reaction Ir(hfac)(CO)2* → Ir(hfac)(CO)* + CO* on Ir(111) precovered with 1.2 hfac per nm², 1.61 nm² cell, hfac: hexafluoroacetylacetonate by rev-vdW-DF2 -> length of the breaking Ir-C bond in the transition state 2.94 Å, rigid-slab imaginary frequency at the first-order saddle point, given as a positive number 172 1/cm, total net Bader charge of the adsorbed species in the TS geometry -0.56 e, ZPE correction to Ea,fwd -0.05 eV